r²SCAN gives Ca3Ce2ThN6 (space group C2/m) a splitting of the top two valence bands of 0.00 eV.
r2SCAN+rVV10 gives Cs3Eu2I2Br5 (space group I4/mmm) a cell volume per atom of 43.5 Å^3/atom.
r²SCAN predicts that Ba2Zn2O2TeSe (space group #156) has a number of electrons in occupied 5p states per Ba atom of 5.9, a mean energy of the filled barium 5p states measured from the valence band edge of -11.82 eV, a number of electrons in occupied 3d states per Zn atom of 10, a mean energy of the filled zinc 3d states measured from the valence band edge of -6.41 eV, a number of electrons in occupied 2p states per O atom of 5.4 and a mean energy of the filled oxygen 2p states measured from the valence band edge of -2.17 eV.
r²SCAN gives In7Bi (space group #139) a plasma frequency ω_p of 7.70 eV, a v_F,rms of 11.9 ×10⁵ m/s, a ρ_0λ product of 10.5 ×10⁻¹⁶ Ω m², a plasma frequency along the direction where it is lowest of 6.93 eV, a max. plasma freq. of 8.06 eV and a ρλ product along the best axis of 9.71 ×10⁻¹⁶ Ω m².